First-principles data

InGaZnO4 in the amorphous state, Ga atom (bonded to 4 O; 2.57 Å from the defect) at interstitial H (charge +1; as a hydroxyl; nearest metals In at 2.5 Å, Ga at 2.6 Å, Ga at 2.7 Å, Zn at 2.7 Å and In at 3.0 Å) by DFT (r2SCAN) (remark: such values missed their lab check; a learned potential made the glass) => quadrupole coupling C_Q of ⁷¹Ga -18.4 MHz, field-gradient asymmetry η 0.70